Simulation summary

| Formula | Functional | Remark | Δ‡H at 298 K (triplet PES, referenced to separated reactants) [kJ mol⁻¹] |
|---|---|---|---|
| metathesis reaction ReCl5 + Zn(C2H5)2 → Re(C2H5)Cl4 + Zn(C2H5)Cl in the gas phase | r2SCAN-D4//ωB97X-D3(BJ) (ωB97X-V for some structures) | not checked against measurements; strong spin-orbit coupling is left out | -23.7 |